Computed values

Crystal	Symmetry	Case	Functional	Quadrupolar coupling constant χ of oxygen-17 [MHz]	net spin within the atom's Voronoi cell [electrons]
monoclinic HfO2	P2_1/c, monoclinic	Cu-In pair (Cu_i–In_Hf), charge +1, spin 1/2, about C1 symmetry, nucleus: O with 1 Cu at 1.93 Å and 3 Hf at 2.15 to 2.21 Å, 1.93 Å from the atom with the most spin	r2SCAN on HSE06 geometries	-3.37	0.101